{"compound": "Ta(110) with 0.8 F per nm² on its terrace", "system": "etch step *TaOF + *F → TaOF2(g) (the Ta is an adatom, and takes F from the terrace), 1.23 nm² cell", "method": "rev-vdW-DF2//r²SCAN+rVV10", "remark": "not checked against measurements; its electronic state is in doubt; the open-shell product is less sure; the product is barely a minimum", "desorption energy of the gaseous product [eV]": 3.88}